Computed values

Na3NdBr6 [R-3], (10-17) surface
functional: r2SCAN+rVV10
remark: perhaps lowered by a distortion
surface energy: 0.26 J/m²

ZrTe [P-6m2], (10-10) surface
functional: r2SCAN+rVV10
surface energy: 1.50 J/m²

Fe5Co(130) [Cmmm]
functional: DFT (r2SCAN)
surface energy: 2.64 J/m²

KZn2(BO3)Cl2 [R32], (0001) surface
functional: DFT (r2SCAN)
surface energy: 0.25 J/m²

Sc3MgRu2 [P4/mmm], (001) surface
functional: DFT (r2SCAN)
surface energy: 0.82 J/m²

Ru2Al3(001) [I4/mmm]
functional: DFT (r2SCAN)
surface energy: 1.34 J/m²

MgGa10O16 [R3m], (11-20) surface
functional: DFT (r2SCAN)
surface energy: 1.45 J/m²

Na2HgF6(110) [Pnnm]
functional: DFT (r2SCAN)
surface energy: 0.27 J/m²

CeSiBO5 [P31], (10-10) surface
functional: DFT (r2SCAN)
surface energy: 1.10 J/m²

Er3Au3Sb4 [I-43d], (211) surface
functional: r2SCAN+rVV10
remark: may be polar
surface energy: 1.19 J/m²

Nd2SnTe [I41/amd], (001) surface
functional: DFT (r2SCAN)
surface energy: 0.57 J/m²

Ni(110)
functional: DFT (r2SCAN)
surface energy: 2.54 J/m²
measured: Ni (Fm-3m): mean surface energy 1.94 J/m² (at melting point, in vacuum, zero creep)